Simulation summary

The reaction SiH2(g) → SiH2* (addition to dangling bonds; one Si atom bonds to the bare site) at a bare Si atom at a step's edge on otherwise H-covered 4H-SiC(000-1) with bilayer steps (a neighbouring Si bears H, 2.62 nm² cell) was studied in r²SCAN+rVV10 (remark: not checked against measurements; a structure isn't fully relaxed), where its energy change on going from the separated reactants to the product equals -2.74 eV.
Within optB88-vdW//rev-vdW-DF2, the reaction IrF2* → IrF* + F* on Ir(211) (remark: this method puts whole depositions too far uphill) is found to have a ΔEr (each adsorbed species calculated separately) of -0.79 eV.
SiI3CH3* → SiI2CH3* + I* on the Si-terminated NbSi2(10-12) surface was studied in rev-vdW-DF2 (remark: not checked against measurements; an adsorbed state has a lower form, perhaps behind a barrier), where its ΔEr (each adsorbed species calculated separately) equals -1.48 eV.
SiF3CH3* → CH3* + SiF3* over Ni-terminated δ-Ni2Si (100) (b < a < c) was studied in RPBE//rev-vdW-DF2 (remark: not checked against measurements), where its ΔEr (each adsorbed species calculated separately) equals 0.09 eV.